At the r2SCAN meta-GGA level, Ni12AlSi3 (P4/mmm) shows a magnetic moment per atom of 0.10 μB per atom.
According to r2SCAN+rVV10, Ba3 Fe1 S6 U1 (R-3c, no. 167) has a largest sphere-integrated spin magnetic moment of 3.50 μB and an energy change from the most favourable altermagnetic order to the most favourable competing order of -74 meV per magnetic atom.